Calculated properties

## ordered Cd<sub>0.5</sub>Zn<sub>0.5</sub>S(010) slab (space group Cm, monoclinic), film thickness 7.9 Å
HSE results
electron affinity (EA): 3.65 eV

## Zr<sub>4</sub>NO(110) slab (space group I4<sub>1</sub>md, tetragonal), film thickness 8.0 Å
r²SCAN results
vacuum work function: 3.50 eV

## TaBiBa<sub>2</sub>O<sub>6</sub> (space group R-3, rhombohedral), In at the Bi position (In<sub>Bi</sub>), 1 out of 4
r²SCAN results
ΔE<sub>sub</sub>: -1.74 eV

## Ag<sub>2</sub>Te<sub>2</sub>O<sub>7</sub> (space group Imma, orthorhombic)
N12 results
electronic density of states near the Fermi level (within about 0.4 eV): 0.324 states/eV per atom

## Co<sub>3</sub>Nb(001) slab (space group Pmmn, orthorhombic), film thickness 9.0 Å
GGA-PBEsol results
vacuum work function: 4.23 eV

## Sc8Ir2CuAu3In2 (space group Pm)
SevenNet-l3i5 (machine-learned potential) results
atomic volume: 19.7 Å3/atom

## Mn<sub>2</sub>TaS<sub>6</sub> (space group C2/m, monoclinic), nanosheet, 1L
HSE results
calculated band gap: 0.00 eV

## Ca2SnTe3 (space group P-3m1), (11-20) surface, 8.9 Å film
TASK results
ionization energy: 4.39 eV

## In<sub>2</sub>RbCsBr<sub>4</sub> (space group C2, monoclinic)
LAK results
remark: doubtful: it includes the strain energy of another functional's geometry
formation enthalpy: -1.59 eV atom⁻¹

## Co<sub>2</sub>Ge, slab model of the (100) surface, approximately 7 Å thick, with Pt on the outermost Co sites
PBEsol+DMFT results
largest local d moment surviving at long times in the paramagnet: 1.021 μ_B
max. instantaneous d moment: 1.639 μ_B
quasiparticle mass enhancement 1/Z: 2.025

## TaSe<sub>2</sub> (space group P-6m2, hexagonal), S at the Se position (S<sub>Se</sub>) (site 1 of 4), 1 out of 24
r2SCAN+D3(BJ) results
ΔE<sub>sub</sub>: -0.51 eV

## BiInTi<sub>6</sub> (space group Pm-3, cubic), neutral Bi vacancy (V<sub>Bi</sub>), 32 atoms per supercell
r²SCAN results
mean radial displacement of the defect's first coordination shell (positive outward): -0.057 Å
largest atomic shift in the host crystal: 0.058 Å

## MoW<sub>2</sub>Ta<sub>3</sub> (space group Cmmm, orthorhombic)
SevenNet-0 (machine-learned potential) results
shear modulus (VRH average): 44.67 GPa
Young's modulus (Voigt–Reuss–Hill average): 126.3 GPa
ν<sub>VRH</sub>: 0.414

## KPF<sub>6</sub>(11-20) slab (space group R-3, rhombohedral), film thickness 7.3 Å
GAM results
remark: doubtful: it includes the strain energy of another functional's geometry
surface formation energy: 0.08 J/m2

## LaNaSe<sub>2</sub>(10-10) slab (space group R-3m, rhombohedral), film thickness 12.5 Å
GGA-PBEsol results
surface formation energy: 0.84 J/m2

## Sc2GeO5 (space group I41/amd)
r²SCAN results
calculated band gap: 3.27 eV

## Al<sub>2</sub>NiPt, slab model of the (110) surface, approximately 8 Å thick, with Ti on the outermost Al sites
HSEsol results
vacuum work function: 4.21 eV

## NiSe<sub>4</sub>S<sub>2</sub>F<sub>2</sub> (space group Cm, monoclinic)
HSE results
calculated band gap: 2.04 eV

## BSe (space group Fmm2, orthorhombic), nanosheet, 2-layer
r2SCAN+D3(BJ) results
remark: doubtful: the cell may not be fully relaxed
calculated E<sub>g</sub>^dir: 3.260 eV

## Ti<sub>2</sub>K<sub>2</sub>O<sub>5</sub> (space group C2/m, monoclinic), N at the O position (N<sub>O</sub>) (next to 1 Ti), 1 out of 20
GGA-PBEsol results
cell spin magnetic moment: 1 μ_B
maximum local spin moment: 0.586 μ_B

## Ag<sub>2</sub>BeSiTe<sub>4</sub> (space group I-4, tetragonal)
HLE17 results
directionally averaged hole effective mass (harmonic mean): 0.361 mₑ
median photon energy of the optical transitions: 4.562 eV

## MgY2Al (space group P4/mmm), Sn substituting for Al, 1 in 8
HSE03 results
electronic density of states near the Fermi level (within about 0.4 eV): 0.572 states/eV per atom

## GdBaO<sub>2</sub>(11-20) slab (space group R-3m, rhombohedral), film thickness 5.3 Å
GGA-PBEsol results
net spin moment: 1.88 μ_B/atom

## zincblende HgSe, Zn at the Hg position (Zn<sub>Hg</sub>), 1 out of 16
HSE results
calculated electronic gap between occupied and empty levels: 0.000 eV

## Sn<sub>8</sub>IrLa<sub>2</sub> (space group Cmmm, orthorhombic), Ga at the Sn position (Ga<sub>Sn</sub>) (site 2 of 3), 1 out of 24
HSE results
electronic density of states near the Fermi level (within about 0.4 eV): 0.317 states/eV per atom

## ordered Hf<sub>0.25</sub>Zr<sub>1.75</sub>S (space group Cm, monoclinic)
GGA-PBEsol results
remark: doubtful: the average over energy may be far from the value at the Fermi level itself, and can even change the other way
electronic density of states near the Fermi level (within about 0.4 eV): 0.574 states/eV per atom

## TiHf<sub>6</sub>C<sub>7</sub> (space group R-3m, rhombohedral), neutral C self-interstitial (C<sub>i</sub>), relative to the pure elements, supercell of 42 atoms
GGA-PBEsol results
remark: doubtful: it relaxed to a cell whose proportions differ from the given one's by over 8%
defect formation enthalpy ΔH<sub>f</sub>: 2.41 eV

## Bi<sub>2</sub>CuCs<sub>5</sub>(11-20) slab (space group R-3m, rhombohedral), film thickness 9.7 Å
MACE-MPA-0 (machine-learned potential) results
surface formation energy: 0.17 J/m2

## SrSnF6 (space group Fm-3m)
r2SCAN+D3(BJ) results
remark: doubtful
directionally averaged hole effective mass (harmonic mean): 6.031 mₑ

## Mo<sub>3</sub>NbTi<sub>2</sub>N<sub>6</sub> (space group R3, rhombohedral), W at the Ti position (W<sub>Ti</sub>) (site 1 of 2), 1 out of 8
vdW-DF3-opt2 results
electronic density of states near the Fermi level (within about 0.4 eV): 0.367 states/eV per atom

## AuPt<sub>2</sub>Te<sub>3</sub> (space group P-3m1, trigonal)
HSE results
electronic density of states near the Fermi level (within about 0.4 eV): 0.293 states/eV per atom

## GaPdLa (space group P-6m2, hexagonal)
r2SCAN+SOC results
electronic density of states near the Fermi level (within about 0.4 eV): 0.708 states/eV per atom